Simulation summary

Au2ThCl6 (gold thorium chloride) [Ibam, orthorhombic] / r²SCAN+rVV10 / average volume per atom 28 Å³ per atom
RbAlSe2 (rubidium aluminum selenide) [C2/c, monoclinic] / HSEsol / average volume per atom 29 Å³ per atom
Ag2AuIn4Pb2 [I4/mmm] / r²SCAN / average volume per atom 26 Å³ per atom
TlPdCl3 [Pm-3m] / r²SCAN+rVV10 / average volume per atom 23 Å³ per atom
Ca2YbRuO6 [P21/c] / r²SCAN / average volume per atom 12 Å³ per atom
Hg4O2BrF [P-1, triclinic] / r²SCAN+D4 / average volume per atom 20 Å³ per atom
LaWN3 (lanthanum tungsten nitride) [Pnma, orthorhombic] / r²SCAN / average volume per atom 13 Å³ per atom
Cr3Si11O16Se9 [P-3m1, trigonal] / r²SCAN+rVV10 / average volume per atom 18 Å³ per atom
tetragonal perovskite BiCoO3 / r²SCAN / average volume per atom 13 Å³ per atom
Ni4BeAlSi4 [P-3m1] / r²SCAN / average volume per atom 12 Å³ per atom
LiLa2FeO6 (lithium lanthanum iron oxide) [R-3, rhombohedral] / r²SCAN / average volume per atom 11 Å³ per atom
Ca2YH7 (calcium yttrium hydride) [Immm, orthorhombic] / PBE / average volume per atom 11 Å³ per atom
KNaPtAs2 [P-1] / r²SCAN / average volume per atom 22 Å³ per atom
Rb2InAsCl6 [Fm-3m, cubic] / r²SCAN+rVV10 / average volume per atom 30 Å³ per atom
LiMnCrCl6 (lithium manganese chromium chloride) [P312, trigonal] / r²SCAN / average volume per atom 21 Å³ per atom
MgGaAlH8 (magnesium gallium aluminum hydride) [P2, monoclinic] / r²SCAN+rVV10 / average volume per atom 10 Å³ per atom